DFT results

Calculations on a neutral S vacancy (site 4 of 4) in ZrNb2MoS8 in Imm2 (24-atom cell, from the pure elements) with PET-OMat-S (machine-learned potential) (remark: doubtful: it includes the strain energy of another functional's geometry) yield an E_f of 2.06 eV.